TlSeO3F (space group P2_1/m); N12 (remark: doubtful: it includes the strain energy of another functional's geometry); ΔHf: -1.01 eV per atom
Ag-Sc-Zr compound AgScZr2 (space group P4mm); DFT-HSE06 (remark: doubtful: it includes the strain energy of another functional's geometry); ΔHf: -0.07 eV per atom
hexagonal Na3P (space group P6_3/mmc); DFT-HSE06; ΔHf: -0.38 eV per atom [observed: formation enthalpy -32 kcal/mol (Na3As type)]
tantalum vanadium nitride (TaVN2) (space group Pmn2_1); PET-MAD-S 1.6 (machine-learned potential); ΔHf: -0.94 eV per atom
calcium thallium iodide (CaTlI3) (space group P2_1/m); r²SCAN+rVV10+SOC; ΔHf: -1.57 eV per atom
lead tin selenide (Pb3SnSe4) (space group P4/mmm); r²SCAN+SOC; ΔHf: -0.53 eV per atom
BaSrCoPdN (space group Imma); DFT-r2SCAN; ΔHf: -0.46 eV per atom
CuHg2TlTe4 (space group Cm); MACE-MPA-0 (machine-learned potential); ΔHf: -0.16 eV per atom